crystal; space group; method; CBM effective mass [m_e]
Ba8Bi4H2O; I4/mmm; r2SCAN+rVV10; 0.27